Simulation summary

beta-Si3N4, Sr incorporated on the Si sublattice (Sr(Si)), relaxed off-site Sr, interstitial–vacancy-like configuration, defect charge -2 / HSE06 (partly with r2SCAN force constants) + T-matrix (remark: not checked against measurements; the defect's scattering is probably a little low; a charged defect's resonance can depend on the cell's size; this method makes the pure crystal's conductivity far too high) / lowest phonon resonance frequency (sharp or broad resonance) in the scattering phase shifts 2.7 THz
wurtzite AlN in #186, Ta incorporated on the Al sublattice (Ta(Al)), charge state 0, 2 unpaired spins / HSE06 (partly with r2SCAN force constants) + T-matrix (remark: not checked against measurements; leaves out scattering by the defect's spin or reorientation) / lowest phonon resonance frequency (sharp or broad resonance) in the scattering phase shifts 2.9 THz
4H-SiC in P63mc, Sb on C's site, 4H polytype, hexagonal (h) C site, charge +1 / r2SCAN + T-matrix (remark: not checked against measurements; the defect's scattering is probably a little low; a charged defect's resonance can depend on the cell's size) / lowest phonon resonance frequency (sharp or broad resonance) in the scattering phase shifts 4.2 THz